Simulation summary

Calculations on GaAl5AsP5 [Pmm2] with DFT-PBEsol (remark: doubtful: it includes the strain energy of another functional's geometry) yield an energy of mixing from GaAl5As6 and GaAl5P6 in the Pmm2 structure of 4.956 meV/atom.